Computed values

cyclo-CH2CH2CH2CHCH/RuAl(110) (Al/Ru termination) by detailed balance with unit sticking on r2SCAN+rVV10//rev-vdW-DF2 (remark: the same calculation in rev-vdW-DF2 missed its lab check on binding energies; the slab's lower magnetic state isn't used) => lg(k_des/s⁻¹) at T = 200 °C 1.0, lg(k_des/s⁻¹) at T = 300 °C 3.9, lg(k_des/s⁻¹) at T = 400 °C 5.8
AlH3(N(CH3)3) adsorbed on Al-terminated Ni2Al3(10-11) by detailed balance with unit sticking on rev-vdW-DF2 (remark: this method missed its lab check on binding energies) => lg(k_des/s⁻¹) at T = 200 °C -3.2, lg(k_des/s⁻¹) at T = 300 °C 0.5, lg(k_des/s⁻¹) at T = 400 °C 3.0